compound	space group	system	functional	remark	result	expt.
TaTiVSnS₈	P2/m, #10	-	r²SCAN+D3(BJ)	-	R at 589 nm 35.45 %; refractive index at 589 nm 3.455; Im(ñ) at 589 nm 1.249; refractive index at 193 nm 2.106; Im(ñ) at 193 nm 1.892	-
Ba₄SnS₅	I4/m, #87	-	TASK	doubtful	R at 589 nm 19.04 %; Im(ñ) at 589 nm 0.002	-
MgGeO₃ ilmenite	-	-	PBEsol	-	R at 589 nm 10.64 %; refractive index at 589 nm 1.968; Im(ñ) at 589 nm 0.000; refractive index at 193 nm 2.218; Im(ñ) at 193 nm 0.536	MgGeO3 (phase not stated): refractive index = 1.741 (at 589 nm, least principal value)
BaGeN₂	I-42d, #122	-	HSE06+BSE	-	R at 589 nm 18.91 %; refractive index at 589 nm 2.539	-
In₄GaBAs₆	Pm, #6	-	r2SCAN	-	R at 589 nm 37.24 %; refractive index at 589 nm 3.859; Im(ñ) at 589 nm 0.992; refractive index at 193 nm 1.273; Im(ñ) at 193 nm 2.529	-
Hf₂TiN₂	C2/m, #12	-	r2SCAN	-	R at 589 nm 50.87 %; refractive index at 589 nm 2.911; Im(ñ) at 589 nm 2.899; refractive index at 193 nm 2.055; Im(ñ) at 193 nm 1.503	-
EuOBr	P4/nmm	-	r2SCAN	-	R at 589 nm 11.02 %; refractive index at 589 nm 1.964; Im(ñ) at 589 nm 0.208; refractive index at 193 nm 2.647; Im(ñ) at 193 nm 0.796	-
Ag₄AuSn	C2/m, #12	-	mTASK	-	R at 589 nm 74.58 %; refractive index at 589 nm 1.621; Im(ñ) at 589 nm 4.317; refractive index at 193 nm 1.111; Im(ñ) at 193 nm 1.462	-
Pd₂GaS₃	Cm, #8	-	PBEsol	-	R at 589 nm 45.24 %; refractive index at 589 nm 2.671; Im(ñ) at 589 nm 2.456; refractive index at 193 nm 1.973; Im(ñ) at 193 nm 1.833	-
HfAl₂Ga	F222, #22	-	BEEF-vdW	-	R at 589 nm 55.29 %; refractive index at 589 nm 5.500; refractive index at 193 nm 0.847; Im(ñ) at 193 nm 2.771	-
Li₂RhGa	F-43m, #216	-	LAK	-	R at 589 nm 65.69 %; refractive index at 589 nm 1.742; Im(ñ) at 589 nm 3.577; Im(ñ) at 193 nm 1.002	-
SrRuO₃	Imma, #74	-	r2SCAN	doubtful: two programs disagree under PBEsol	R at 589 nm 16.96 %; Im(ñ) at 589 nm 0.800	-
Co₅Cu	Pm, #6	-	PBEsol	doubtful: it relaxed to a cell whose proportions differ from the given one's by over 8%	R at 589 nm 71.73 %; refractive index at 589 nm 3.000; Im(ñ) at 589 nm 5.143; refractive index at 193 nm 1.406; Im(ñ) at 193 nm 2.091	-
Al3PAs2	I-4m2	neutral P interstitial, 30-atom cell	PBEsol	doubtful	R at 589 nm 34.56 %; refractive index at 589 nm 3.800; Im(ñ) at 589 nm 0.432; refractive index at 193 nm 1.141; Im(ñ) at 193 nm 2.640	-
SnSbSe₃	R-3, #148	-	r²SCAN+rVV10	-	R at 589 nm 40.06 %; refractive index at 589 nm 3.995; Im(ñ) at 589 nm 1.307; refractive index at 193 nm 1.488; Im(ñ) at 193 nm 1.902	-
LaCo₂Pt₂Si	Cmmm, #65	-	r2SCAN	doubtful	R at 589 nm 60.86 %; refractive index at 589 nm 2.814; Im(ñ) at 589 nm 3.770; refractive index at 193 nm 1.632; Im(ñ) at 193 nm 1.637	-